Computed values

Compound, Space group, Case, Theory, Remark, Result
Zr2TiC2, No. 12, "neutral Ti monovacancy (V_Ti), 30-atom host supercell, chemical potentials taken from the elemental phases", HSE06, doubtful: it includes the strain energy of another functional's geometry, formation enthalpy 4.9 eV
SrRhGa(100), No. 129, film thickness 4.4 Å, optB88-vdW, doubtful: it includes the strain energy of another functional's geometry, E_surf 1.0 J/m^2